DFT results

When the gas-phase dissociative ionization e⁻ + MeSO3H → CH3SO2⁺ + OH + 2 e⁻ (parent molecule: methanesulfonic acid) is calculated with PBE0-D3(BJ)//ωB97X-D3(BJ) (remark: not checked against measurements), the thermochemical threshold energy at 0 K is 12.49 eV.